Simulation summary

rhombohedral VInO$_{2}$ [R$\bar{3}$m, #166] by r2SCAN+D3(BJ) (remark: doubtful: the cells may be in different spin or electronic states, so their differences needn't come from the stated change) -> DOS near E$_{F}$ (about ±0.2 eV) 0.518 states/eV per atom, average band velocity magnitude at E$_{F}$ 1.857 10⁵ m/s
SrAl2S4 [I422], +1.6% biaxial strain in the (110) plane, other dimensions held by r2SCAN+D3(BJ) (remark: without LO-TO splitting) -> highest optical phonon frequency at Γ 509 cm-1
Na2ScO6I [R-3] by SOGGA -> hole effective mass (harmonic mean over directions) 3.228 m0, shear modulus (VRH average) 65.66 GPa, VRH Young's modulus 168.0 GPa, elastic stiffness c11 237.4 GPa, elastic stiffness c12 79.38 GPa
Ba2LuPO6 [Fm-3m], -0.8% biaxial strain in the (001) plane by HISS+SOC -> calculated minimum vertical band gap 7.099 eV, strain-induced change in total energy 1.754 meV atom⁻¹, ⟨σ$_{∥}$⟩ (tension positive) -2.873 GPa
orthorhombic BeZnTe$_{2}$ [Pmc2$_{1}$, #26] by PET-OMAD-S+D3(BJ) (machine-learned potential) -> E$_{form}$ -0.29 eV atom⁻¹
RhPt2Zn [I-4m2] by PET-OMat-S (machine-learned potential) -> lowest zone-center optical phonon frequency (negative if imaginary) 109.6 cm-1
PtCu [P4/nmm] by r2SCAN+SOC -> E$_{form}$ -0.10 eV atom⁻¹
tetragonal CdSn$_{3}$ [I4/mmm, #139] by rev-vdW-DF2 -> E$_{form}$ 0.03 eV atom⁻¹
rhombohedral ScSbO$_{3}$ [R3m, #160] by LAK -> calculated energy band gap 3.99 eV
AgInTe2 [I-42d], at 0.5 GPa by DFT-HSE06 -> calculated minimum vertical band gap 1.010 eV; vs experiment: AgInTe2 (I-42d) at ambient pressure: smallest direct gap 1.12 eV (300 K, absorption)
orthorhombic Y$_{2}$TiIn$_{2}$ [Immm, #71] by DFT (LDA) (remark: doubtful: it includes the strain energy of another functional's geometry) -> E$_{form}$ -0.26 eV atom⁻¹
monoclinic CsRbNa$_{2}$TiTe$_{4}$ [P2, #3] by r2SCAN+D3(BJ)-ATM -> E$_{form}$ -1.11 eV atom⁻¹
tetragonal AgGa$_{2}$SbSe$_{2}$ [I$\bar{4}$m2, #119] by DFT (LDA) (remark: doubtful: it includes the strain energy of another functional's geometry) -> E$_{form}$ -0.23 eV atom⁻¹
triclinic InFeF$_{6}$ [P$\bar{1}$, #2] by DFT-PBEsol (remark: doubtful: the result may have an error that comes from the set-up or the analysis) -> max. atomic spin moment m$_{s}$ 4.039 μ_B
monoclinic PbSe$_{2}$O$_{6}$ [P2$_{1}$/c, #14] by PBEsol+D3(BJ) -> E$_{form}$ -0.88 eV atom⁻¹
tetragonal HfTa$_{3}$Nb$_{2}$Au$_{2}$ [I4mm, #107] by PET-OMat-S (machine-learned potential) -> average volume per atom 18.5 Å³ per atom
PtCoO2 [R-3m] by DFT (LDA) -> DOS near E$_{F}$ (about ±0.2 eV) 0.188 states/eV per atom, average band velocity magnitude at E$_{F}$ 5.809 10⁵ m/s
rhombohedral Pd$_{3}$CuAu$_{2}$In$_{6}$ [R$\bar{3}$, #148] by MACE-MPA-0 (machine-learned potential) -> E$_{form}$ -0.30 eV atom⁻¹
trigonal InAl$_{5}$P$_{3}$Bi$_{3}$ [P3m1, #156] by vdW-DF-cx -> average volume per atom 27.2 Å³ per atom
Al3VO4Cl4 [Fmm2] by r2SCAN+SOC -> net spin moment 0.17 μB per atom
monoclinic Cd$_{3}$In$_{2}$GaSb$_{3}$S$_{3}$ [Cm, #8] by optPBE-vdW -> E$_{form}$ -0.39 eV atom⁻¹
tetragonal MgNb$_{2}$Ir$_{3}$ [P4/mmm, #123] by HISS -> lowest zone-center optical phonon frequency (negative if imaginary) 76.00 cm-1
monoclinic NaLi$_{2}$N$_{9}$ [C2/m, #12] by vdW-DF2 -> effective mass of electrons 1.44 m0
orthorhombic NbMo$_{2}$ [Cmme, #67] by OFR2 -> DOS near E$_{F}$ (about ±0.2 eV) 0.590 states/eV per atom
tetragonal Ag$_{4}$Cu [I4/mmm, #139] by DFT-r2SCAN (remark: without LO-TO splitting) -> highest optical phonon frequency at Γ 188 cm-1
IrAg7 [Fm-3m], -1.5% biaxial strain in the (001) plane by CHGNet 0.3.0 (machine-learned potential) -> strain-induced change in total energy 2.055 meV atom⁻¹, ⟨σ$_{∥}$⟩ (tension positive) -1.268 GPa
tetragonal YCr$_{2}$SiP [I4mm, #107] by DFT-HSE06 (remark: not the ground state) -> calculated energy band gap 0.00 eV
orthorhombic CaPb$_{2}$Te$_{3}$ [Immm, #71] by DFT (LDA) -> effective mass of electrons 0.15 m0
orthorhombic Zn$_{3}$Cd$_{2}$In$_{2}$S$_{8}$ [F222, #22], biaxial ε$_{∥}$ = -3.6%, (001) plane by PET-OMat-S+D3(BJ) (machine-learned potential) -> average volume per atom 22.1 Å³ per atom
Cu₂CdGeSSe₃ [Cm], at p = 1 GPa by PET-MAD-S 1.6 (machine-learned potential) -> average volume per atom 21.9 Å³ per atom
trigonal RuCoNiAl$_{3}$ [P3m1, #156] by DFT-PBEsol -> bulk modulus K 194 GPa
RbInO2 [R-3m], -1.5% uniaxial strain along [0001] by SevenNet-0 (machine-learned potential) -> average volume per atom 16.1 Å³ per atom